First-principles data

r2SCAN+rVV10 run on SiH2(NMe2)2 adsorbed on Si(100)-(2×1), with one Cl on each dimer atom, undissociated, 0.85 molecules/nm² (remark: not checked against measurements) finished: E_ads (negative for stable adsorption) = -0.42 eV